Simulation summary

At the r2SCAN+rVV10 level, the reaction Al(CH3)3(g) → Al(CH3)2* + CH3* (dissociative adsorption; Al(CH3)2 goes to the Ge rest atom and CH3 to the Ge adatom) at an adatom and the nearest rest atom (bare Ge and bare Ge) on clean Ge(111)-2×2 adatom surface (1.66 nm² cell) shows a R(Al-Ge) in the transition-state geometry, new bond of 2.59 Å, a R(C-Ge) in the transition-state geometry, new bond of 2.37 Å, a TS bond length of the Al–C bond that is cleaved of 2.16 Å and a lower-bound estimate of the transition structure's imaginary frequency of 350 cm^-1.